DFT results

Within DFT (PBEsol), MnPtCoPd (P4mm) (remark: not the ground state) is found to have a mass per unit volume of 12.75 g/cc, an average nearest-neighbor distance of 2.631 Å, a length of lattice vector a of 2.721 Å, a length of lattice vector c of 7.307 Å and a mean Pt-site bond distance (CN = 8) of 2.655 Å.
Cu$_2$Co$_3$Ni$_3$ (P$\bar{4}$m2) was studied in MS2, where its N(E) within ~0.2 eV of E$_F$ equals 0.692 states/eV per atom, its electron spin polarization in an energy window around E$_F$ equals -53.60 % and its maximum local spin moment equals 1.895 μ_B.
Within DFT (PBEsol), Be$_{12}$V (I4/mmm) (+1% biaxial (001) strain at constant perpendicular cell length) is found to have a magnetic moment of 0.03 μB/atom.
Within DFT-LDA, NiAuIn$_2$ (C2/m) is found to have a computed electronic band gap of 0.00 eV.